Calculated properties

- trigonal V₂N (divanadium nitride) [P3̄1m, #162], Hᵢ center, another low site, H next to 6 V and 2 N, 1.96 Å from the nearest ideal V site: PBEsol on rescaled r²SCAN geometries (remark: not checked against measurements) relative energy (above r2SCAN's most stable site, which has H next to 6 V and 2 N; without zero-point energy) 0.05 eV
- decomposition of surface-bound CH₃C(CH₂)OH to surface-bound CH₃C(CH)OH and hydrogen adatom on Ru(0001): harmonic transition-state theory on rev-vdW-DF2 (remark: this method missed its lab check on barriers) log10 of the forward rate constant in s⁻¹ (200 °C) 11.7, log10 of the forward rate constant in s⁻¹ (300 °C) 12.0, log10 of the forward rate constant in s⁻¹ (400 °C) 12.2, log10 of the backward rate constant in s⁻¹ (300 °C, per site at unit coverages) 7.4, log10 of the reaction probability per collision from the gas (300 °C) 0.0